DFT results

## Fe2CoGe [F-43m], Al substituting for Co, 1 in 8
PET-OMat-S (machine-learned potential) results
substitutional energy: 0.75 eV